Calculated properties

- GeSi2 in I-4m2: GFN1-xTB (tight binding) atomic volume 22.7 Å^3/atom
- Cs₂LiBiCl₆ in No. 225: DFT-PBEsol (remark: without LO-TO splitting) highest Γ-point phonon frequency 273 1/cm
- body-centered cubic potassium, -0.8% (110) biaxial strain: DFT (r2SCAN) electron-phonon coupling constant λ 0.096, electron mean free path at 300 K 70.52 nm [experiment: unstrained K (Im-3m): electron–phonon coupling constant 0.13 (empirical, from tunnelling, Tc and specific heat)]
- AlScIn₂N₄ in No. 160: vdW-DF-cx (remark: doubtful) electron band mass 0.34 mₑ